Calculated properties

* Sc<sub>4</sub>ZrRh<sub>5</sub> (space group P4/mmm, tetragonal), (110) slab, film 6.8 angstroms in thickness: DFT-r2SCAN work function 4.09 eV
* ordered LaIn<sub>0.5</sub>Ga<sub>0.5</sub> (space group Fm-3m, cubic), (110) slab, film 10.8 angstroms in thickness: DFT-r2SCAN work function 2.82 eV
* LaAu<sub>2</sub>, (110)-oriented slab, ≈8-Å-thick layer: BEEF-vdW work function 3.63 eV
* Hf<sub>2</sub>Fe<sub>3</sub>Sn (space group P6<sub>3</sub>/mmc, hexagonal), (10-10) slab, film 13.1 angstroms in thickness: DFT-HSE06 (remark: doubtful) work function 3.87 eV
* RuCoNi<sub>2</sub> (space group P-6m2, hexagonal), (11-20) slab, film 7.6 angstroms in thickness: HISS (remark: doubtful: the run may have ended in a false, metastable or unconverged electronic or spin state) work function 4.06 eV
* ScTa<sub>2</sub>Ga<sub>4</sub> (space group I4/mmm, tetragonal), (101) slab, film 4.2 angstroms in thickness: DFT-r2SCAN work function 4.66 eV
* Nb<sub>3</sub>W<sub>2</sub>Mo (space group P4mm, tetragonal), (110) slab, film 9.0 angstroms in thickness: DFT-r2SCAN work function 4.53 eV
* SrSc<sub>4</sub>Ni<sub>5</sub> (space group P4/mmm, tetragonal), (110) slab, film 9.0 angstroms in thickness: HSE12 work function 3.05 eV
* Zr<sub>2</sub>PbC (space group P6<sub>3</sub>/mmc, hexagonal), (11-20) slab, film 5.1 angstroms in thickness: vdW-DF work function 2.88 eV
* WIrRh, (010)-oriented slab, about 9 Å thick, orientation given in the ordered crystal's axes, with cobalt in place of the outermost iridium: DFT-r2SCAN (remark: doubtful) work function 4.80 eV
* La<sub>3</sub>Mn<sub>2</sub>N<sub>5</sub> (space group Immm, orthorhombic), (100) slab, film 7.2 angstroms in thickness: DFT-r2SCAN (remark: not the ground state; doubtful) work function 2.67 eV
* Ta3Al (space group Cmcm), (001) surface, 7.0 Å film: optB88-vdW work function 5.00 eV
* ScCr<sub>2</sub>Te<sub>4</sub> (space group C2/m, monoclinic), (001) slab, film 6.1 angstroms in thickness: DFT-PBEsol work function 4.99 eV
* MnPt5Ni6 (space group Cmmm), (010) surface, 5.6 Å film: DFT-PBEsol work function 5.33 eV
* LuPb<sub>2</sub> (space group I4/mmm, tetragonal), (100) slab, film 7.7 angstroms in thickness: HISS work function 3.74 eV
* BaZnGa (space group Pnma, orthorhombic), (010) slab, film 9.7 angstroms in thickness: DFT-PBEsol work function 2.61 eV
* IrRhNi2 (space group I-4m2), (100) surface, 3.6 Å film: r2SCAN+rVV10 work function 5.26 eV
* Sr2Sb2Te, (101) film, about 12 Å thick (on the ordered crystal's own axes), with As for the outermost Sb: DFT-r2SCAN work function 2.49 eV
* InTeS2 (space group R-3m), (10-10) surface, 10.9 Å film: DFT-HSE06 work function 5.39 eV
* NiCu<sub>2</sub>Si (space group I-4m2, tetragonal), (100) slab, film 3.6 angstroms in thickness: DFT-HSE06 work function 4.37 eV
* AuIn<sub>8</sub>Bi<sub>2</sub>, (100)-oriented slab, about 8 Å thick, orientation given in the ordered crystal's axes, with gallium in place of the outermost indium: DFT-HSE06 work function 3.93 eV
* Hf3PTe3 (space group P21/m), (010) surface, 7.6 Å film: DFT-r2SCAN work function 4.08 eV
* Y<sub>3</sub>Co<sub>2</sub>, (0001)-oriented slab, ≈12-Å-thick layer: DFT-PBEsol work function 2.58 eV
* LaYIrGa, (010) film, about 10 Å thick (on the ordered crystal's own axes), with Al for the outermost Ga: DFT-PBEsol work function 3.02 eV